{"formula": "antiperovskite Sr3NSb", "sg": "#221", "case": "-3% (001) biaxial strain, out-of-plane dimension fixed", "xc": "r2SCAN meta-GGA", "average nearest-neighbor distance [angstrom]": 2.744, "min. Sb–1NN distance [angstrom]": 3.563, "largest Sb–ligand distance in the first coordination shell [angstrom]": 3.618}